* electron-induced dipolar dissociation (DD) of an isolated TaS molecule into Ta⁺ and S⁻: CCSD(T)//ωB97X-D3(BJ) (remark: not checked against measurements; some of this molecule's thresholds have a large triples correction; a ground state's spin is unsure; an atom's spin-orbit lowering may be too small) minimum energy thermochemically required for the reaction at 0 K 11.09 eV
* electron-induced cleavage of a free Al(NH2)3 molecule into neutral Al(NH2)2, the NH2⁺ fragment ion and 2 outgoing electrons: B2GP-PLYP-D3(BJ)//ωB97X-D3(BJ) (remark: not checked against measurements) minimum energy thermochemically required for the reaction at 0 K 15.63 eV
* the gas-phase dissociative ionization e⁻ + RuCl(OH) → Ru(OH) + Cl⁺ + 2 e⁻: CCSD(T)//ωB97X-D3(BJ) (remark: not checked against measurements) minimum energy thermochemically required for the reaction at 0 K 17.21 eV
* gas-phase dissociative electron attachment e⁻ + Ir(EtCp)(CO)2 → Ir(CO)2 + EtCp⁻: r2SCAN-D4//ωB97X-D3(BJ) (remark: not checked against measurements) minimum energy thermochemically required for the reaction at 0 K 2.51 eV